DFT results

Formula, System, Functional, Remark, ¹¹⁵In nuclear quadrupole coupling constant (C_Q) [MHz], Asymmetry parameter of the nuclear quadrupole interaction
amorphous InGaZnO4 of low density (4.75 g/cm³), "In atom (bonded to 5 O; 3.08 Å from the defect) at an O vacancy holding one H (charge -1; as H on metal; the missing O was bonded to 1 Ga and 2 Zn; nearest metals Ga at 1.8 Å, Zn at 2.3 Å, Zn at 2.7 Å, In at 3.1 Å and Ga at 3.8 Å)", r²SCAN, "such values missed their lab check, which had only other elements; a learned potential made the glass; metals trap two of the electrons, and in HSE06 such forms are almost never as stable as charge +1", -116, 0.72